According to r²SCAN-L, MgAgSe2O6 (C2/m) has a cell volume per atom of 14.7 Å3/atom.

At the r2SCAN level, AlLaLi2O4 (I-42m) shows a cell volume per atom of 11.2 Å3/atom.